First-principles data

LiBiCl<sub>6</sub> [P312] by HSE06 => bulk modulus 13 GPa
K3In2Br5 [I4/mmm] by CAM-B3LYP => bulk modulus 15 GPa
RhPtAl<sub>2</sub> [Cmmm] by MACE-MPA-0 (machine-learned potential) => bulk modulus 193 GPa
Sc3Ru2In3 [P-62m] by PBEsol => bulk modulus 103 GPa
ordered Mg<sub>0.4</sub>Cd<sub>0.4</sub>Zn<sub>0.2</sub>Se [Imm2] by PBEsol => bulk modulus 52 GPa
BaAgAl<sub>2</sub> [R-3m] by PET-OMat-S (machine-learned potential) => bulk modulus 40 GPa
Ta<sub>4</sub>RhAu<sub>3</sub> [I4/mmm] by PBEsol => bulk modulus 230 GPa
PbRe<sub>2</sub>O<sub>6</sub> [P-31m] by PBEsol (remark: doubtful) => bulk modulus 97 GPa
Sc<sub>2</sub>SbSe [P4/mmm] by HSE06 => bulk modulus 79 GPa
ordered In<sub>0.4</sub>Ga<sub>0.2</sub>Al<sub>0.4</sub>P [I-4m2] by PET-MAD-S 1.6 (machine-learned potential) => bulk modulus 73 GPa
Hf<sub>3</sub>TiCN<sub>3</sub> [Pmmm] by PBEsol => bulk modulus 279 GPa
ZrRuNiZn [F-43m] by HSE06 => bulk modulus 175 GPa
AgGaSe<sub>2</sub>O<sub>8</sub> [C2/m] by MACE-MPA-0 (machine-learned potential) => bulk modulus 41 GPa
Mg<sub>2</sub>La<sub>3</sub>Zn [Cmmm] by PBEsol => bulk modulus 41 GPa
Y<sub>3</sub>Ir<sub>2</sub>CuAl<sub>3</sub> [P-62m] by PBEsol => bulk modulus 116 GPa
LiRuSb<sub>2</sub>O<sub>6</sub> [R3] by SevenNet-l3i5 (machine-learned potential) (remark: doubtful: it relaxed to a cell whose proportions differ from the given one's by over 8%) => bulk modulus 71 GPa
Y<sub>2</sub>Sc<sub>2</sub>Ge<sub>2</sub>N [I4/mmm] by PBEsol => bulk modulus 101 GPa
Na<sub>3</sub>Ca<sub>3</sub>AsSb<sub>2</sub> [P-62m] by rVV10 => bulk modulus 35 GPa
Sn<sub>3</sub>As<sub>2</sub>Se<sub>6</sub> [P-3] by r2SCAN => bulk modulus 31 GPa
Ta<sub>2</sub>NiPdAl<sub>2</sub> [C2/m] by SevenNet-l3i5 (machine-learned potential) => bulk modulus 182 GPa
Cd<sub>4</sub>Zn<sub>2</sub>STe<sub>5</sub> [P3m1] by PBEsol => bulk modulus 45 GPa
CGe<sub>2</sub>Pb<sub>3</sub>Si<sub>2</sub> [Cm] by PET-MAD-S 1.6 (machine-learned potential) => bulk modulus 62 GPa
MgZr<sub>2</sub>N [R3m] by PBEsol => bulk modulus 99 GPa
Ca<sub>2</sub>Cu<sub>2</sub>In [Immm] by PBEsol => bulk modulus 54 GPa